Simulation summary

SbPO₅ [P4/nmm]; r2SCAN+D3(BJ)-ATM (remark: doubtful: it includes the strain energy of another functional's geometry); ΔE_f: -1.91 eV per atom